| compound | space group | method | real permittivity ε′ at 633 nm | imaginary part of the relative permittivity at 633 nm |
|---|---|---|---|---|
| La2Ni4Si3P | P4mm | DFT (r2SCAN) | 3.5 | 14 |